Computed values

| Formula | Case | Functional | Remark | Adsorption energy before reaction (negative if bound) [eV] | net reaction energy including product desorption, from separated reactants to separated products [eV] | pre-desorption reaction energy, from separated reactants to adsorbed products [eV] | Desorption energy of the volatile product [eV] |
|---|---|---|---|---|---|---|---|
| H-terminated Si(001)-(2×1) under +1.5% in-plane strain | reaction BH3(g) + H* → BH2* + H2(g) (exchange with a surface group; the two bonds swap partners) at a surface Si atom, 2.44 nm² cell | HSE06-D3(BJ)//r²SCAN+rVV10 | not checked against measurements | -0.93 | -0.10 | -0.11 | 0.01 |